amorphous InGaZnO4 of low density (5.24 g/cm³), O atom (bonded to 1 In, 1 Ga and 1 Zn; 3.18 Å from the defect) at an O vacancy (charge 0; the missing O was bonded to 1 Ga and 2 Zn; nearest metals Ga at 1.4 Å, Zn at 1.6 Å, Zn at 2.4 Å, Zn at 3.2 Å and In at 3.5 Å) | LAK on r2SCAN geometries (remark: such values missed their lab check; a learned potential made the glass) | electric quadrupole coupling constant C_Q of the O-17 nucleus 4.73 MHz